Crystal	Space group	Method	Electron density-of-states effective mass [m_e]	Valence-band DOS effective mass [m_e]	Minimum energy separation to the next conduction band for states near the CBM [eV]	Effective electron mass m_n* in the direction of lowest mass [m_e]	Largest principal value of the conduction-band effective mass tensor [m_e]	Splitting between the spin-up and spin-down conduction band minima [eV]
CaReN₃	C2/c	r²SCAN	4.02	3.17	0.01	1.42	4.45	0.00